Formula	Symmetry	Case	Theory	Remark	Result
surface reaction PtF6(ads) + B(ads) → PtF5(ads) + BF(ads) on Pt(111)	-	-	harmonic transition-state theory on optB88-vdW//rev-vdW-DF2	the same calculation in rev-vdW-DF2 missed its lab check on barriers	log10 of the forward rate constant in s⁻¹ at 200 °C, per site at unit coverages 8.8; log10 of the forward rate constant in s⁻¹ at 300 °C, per site at unit coverages 9.4; log10 of the forward rate constant in s⁻¹ at 400 °C, per site at unit coverages 9.9; log10 k_b (s⁻¹ per site, unit coverages) at 300 °C -17.2
O-site N near the a-HfO2/a-SiO2 interface	-	distance to interface 1 = 1.3 Å, in a-HfO2, Hf coordination number 3	HSE06	one site in one model; includes a wider rearrangement of the stack; not converged with the cell's size; an unsure charge correction; this method missed its lab check	(+5/+2) charge transition level above the a-HfO2 VBM 1.65 eV; E_c − E(+5/+2), amorphous HfO2 3.91 eV; (+5/+2) charge transition level above the a-SiO2 VBM 2.46 eV; E_c − E(+5/+2), amorphous SiO2 5.01 eV
clean GaAs(110) surface	-	etch step *AsH + HBr(g) → Br (on 1 Ga) + *AsH-H (HBr splitting its H-Br bond; once the site has reacted with 1 HBr), cell area 1.35 nm²	RPBE//r2SCAN+rVV10	not checked against measurements	reaction energy ΔE_r (product relative to isolated reactants) -0.01 eV
surface-hydroxylated m-HfO2(-111) (2.3 OH_t and 2.3 OH_br per nm²)	-	surface Hf atom (bonded to 6 O, and to Si of the adsorbate; 1.5 Å below the adsorbate-free surface's top heavy atom) beside intact adsorbed SiH2, adsorbate coverage of 0.76 per nm²	r2SCAN+rVV10	-	d_min(Hf–O) 2.05 angstrom; Hf-O bond length (max) 2.28 angstrom; r(Hf_surf–Si_ads) 2.79 angstrom
cubic titanium nitride (TiN)	Fm-3m, cubic	osmium diffusion via vacancies, occupying the Ti lattice site, associated with a missing Ti atom	PBEsol on r2SCAN geometries	the same calculation in r2SCAN missed its lab check	Q at fixed vacancy concentration 3.43 eV
B/P co-doped amorphous silica (3 B and 2 P per 14 Si, Si28B6P4O75 supercell)	-	reaction P=O + HCl → P(Cl)-OH of one molecule with one P=O bond, single site picked for low TS energy, d(P=O) = 1.45 Å, attacked P coordination 4 O, double-bond O coordination 1 P	PBE0-D3(BJ) on r2SCAN+rVV10 geometries	the glass is a bond-switching model	theoretical supercell bandgap at the Γ point prior to insertion of the molecule 7.81 eV; theoretical band gap E_g of the simulation cell (Γ point, pre-reactive complex) 7.25 eV; theoretical supercell band gap at Γ in the product state 6.98 eV
one H atom on free-standing monolayer h-BN with a four-atom hole (one N and its three neighbours) whose 6 rim atoms each carry one H	-	-	r2SCAN+rVV10	barely checked against measurements	binding energy at the most stable site (relative to the free atom, positive if bound) 0.11 eV; relative energy at the most stable site, ½ H2 reference 2.22 eV; deepest-site energy with respect to the adsorbed atom on the undefected layer -0.04 eV
H3O⁺-assisted aqueous-phase cleavage of the Si-O bond at Si(OH)2-O in the ring Si(OH)2O(SiH2O)4 by H3PO4, standing for SiO2	-	extra explicit H2O: 3, etchant: 1 mol/L, preassociated, mechanism: associative, path: alternative to lowest found	PBE0-D3(BJ)/SMD//B3LYP-D4	this method missed its lab check; the vibrations don't confirm a saddle	activation free energy at 25 °C (largest rise from the reactants or any earlier minimum) 73.1 kJ mol⁻¹